Fe3NiB4 in Pmn21, +2.25% biaxial strain in the (100) plane, other dimensions held | PBEsol | density of states within about 0.4 eV of the Fermi energy: 0.665 states/eV per atom | spin polarisation in the vicinity of the Fermi level: -47.78 % | max. atomic spin moment m_s: 1.257 Bohr magnetons | average in-plane normal stress (+ tensile, − compressive): 13.86 GPa
ordered W0.75Mo0.25Ge0.25Si1.75 in Cm, +3.6% biaxial strain in the (001) plane | LDA | density of states within about 0.4 eV of the Fermi energy: 0.171 states/eV per atom
bcc lithium, started as I-43d | r²SCAN | density of states within about 0.4 eV of the Fermi energy: 0.435 states/eV per atom | structural energy difference ΔE relative to the bcc phase: -0.29 meV per atom
CuO2 in Fd-3m | WC (remark: doubtful: the run may have ended in a false, metastable or unconverged electronic or spin state) | density of states within about 0.4 eV of the Fermi energy: 1.075 states/eV per atom | max. atomic spin moment m_s: 0.001 Bohr magnetons
Al3As8B5 in Pm | PW91 | density of states within about 0.4 eV of the Fermi energy: 0.233 states/eV per atom
Co2NiRuSi8 in Pmmm, +1.5% biaxial strain in the (001) plane, other dimensions held | PBEsol | density of states within about 0.4 eV of the Fermi energy: 0.370 states/eV per atom | average in-plane normal stress (+ tensile, − compressive): 5.646 GPa
Ag5CuSn6 in P-3m1 | PBE+D3(BJ) | density of states within about 0.4 eV of the Fermi energy: 0.354 states/eV per atom
C3HfMoTa in C2/c | vdW-DF-cx | density of states within about 0.4 eV of the Fermi energy: 0.389 states/eV per atom | energy relative to the ordered Imm2 structure: 0.733 meV per atom
AgAuNi2 in C2/m, spins ferromagnetic | PBEsol | density of states within about 0.4 eV of the Fermi energy: 1.061 states/eV per atom | spin polarisation in the vicinity of the Fermi level: -44.50 % | max. atomic spin moment m_s: 0.400 Bohr magnetons
HfO8VZr2 in Amm2 | r²SCAN+rVV10 (remark: doubtful: the average over energy may be far from the value at the Fermi level itself, and can even change the other way) | density of states within about 0.4 eV of the Fermi energy: 0.118 states/eV per atom
AsNb3P2 in Cm, Cm order with 25% unlike pairs | LAK | density of states within about 0.4 eV of the Fermi energy: 0.214 states/eV per atom
Al3Ni2Y in P6/mmm | MS2 | density of states within about 0.4 eV of the Fermi energy: 0.471 states/eV per atom
Fe2InO4 in R-3m, spins ferromagnetic | PBEsol (remark: doubtful) | density of states within about 0.4 eV of the Fermi energy: 0.519 states/eV per atom | spin polarisation in the vicinity of the Fermi level: -59.97 %
ordered Ta0.5Nb0.5WSi4 in Cmmm, Cmmm order with 50% unlike pairs | LAK | density of states within about 0.4 eV of the Fermi energy: 0.217 states/eV per atom
CoNi4Si10 in Immm, -3% biaxial strain in the (100) plane, other dimensions held | r²SCAN | density of states within about 0.4 eV of the Fermi energy: 0.151 states/eV per atom | strain energy per atom: 32.38 meV per atom | average in-plane normal stress (+ tensile, − compressive): -14.68 GPa
O8TiVW2 in Pmmm, +3% biaxial strain in the (001) plane | SCAN (remark: doubtful) | density of states within about 0.4 eV of the Fermi energy: 0.658 states/eV per atom